{"formula": "HgAs4", "sg": "P21/c", "xc": "r²SCAN+rVV10", "magnetic moment [Bohr magnetons per atom]": 0.00}
{"formula": "BiRhRuO6", "sg": "Cc", "xc": "r²SCAN+rVV10", "magnetic moment [Bohr magnetons per atom]": 0.00}
{"formula": "hexagonal nickel titanium oxide Ni3TiO5", "sg": "P63/mmc, hexagonal", "xc": "r²SCAN+U", "remark": "the magnetic order is undecided", "magnetic moment [Bohr magnetons per atom]": 0.00}
{"formula": "rhombohedral lithium oxide Li7O3", "sg": "R-3, rhombohedral", "xc": "r2SCAN", "magnetic moment [Bohr magnetons per atom]": 0.00}
{"formula": "orthorhombic HfInGa2 intermetallic", "sg": "Cmcm, orthorhombic", "xc": "r2SCAN", "magnetic moment [Bohr magnetons per atom]": 0.00}
{"formula": "cubic zinc cobalt aluminum sulfide Zn2Co3AlS8", "sg": "P-43m, cubic", "xc": "r2SCAN", "magnetic moment [Bohr magnetons per atom]": 0.00}
{"formula": "tetragonal Cr4Co4Ga3 intermetallic", "sg": "I4/mmm, tetragonal", "xc": "r2SCAN", "magnetic moment [Bohr magnetons per atom]": 0.00}
{"formula": "monoclinic scandium indium antimonide ScInSb2", "sg": "Pc, monoclinic", "xc": "r²SCAN+rVV10", "magnetic moment [Bohr magnetons per atom]": 0.00}
{"formula": "monoclinic CuNbCO5", "sg": "C2/c, monoclinic", "xc": "r²SCAN+rVV10", "magnetic moment [Bohr magnetons per atom]": 0.03}
{"formula": "orthorhombic indium ruthenium oxide InRuO3", "sg": "Pnma, orthorhombic", "xc": "r2SCAN", "magnetic moment [Bohr magnetons per atom]": 0.20}
{"formula": "triclinic nickel scandium oxide NiSc2O5", "sg": "P-1, triclinic", "xc": "HSE06", "remark": "the magnetic order is undecided", "magnetic moment [Bohr magnetons per atom]": 0.12}
{"formula": "rhombohedral Ti2GeWN6", "sg": "R3, rhombohedral", "xc": "r2SCAN", "magnetic moment [Bohr magnetons per atom]": 0.00}
{"formula": "tetragonal lithium manganese nitride Li2MnN2", "sg": "P42/nmc, tetragonal", "xc": "r2SCAN", "remark": "the magnetic order is undecided", "magnetic moment [Bohr magnetons per atom]": 0.00}
{"formula": "trigonal magnesium titanium telluride MgTiTe", "sg": "P3m1, trigonal", "xc": "r²SCAN+rVV10", "magnetic moment [Bohr magnetons per atom]": 0.03}
{"formula": "cubic lutetium cadmium nitride Lu3CdN", "sg": "Pm-3m, cubic", "xc": "r2SCAN", "magnetic moment [Bohr magnetons per atom]": 0.00}
{"formula": "TaPtCu", "sg": "Imm2", "xc": "r2SCAN", "magnetic moment [Bohr magnetons per atom]": 0.00}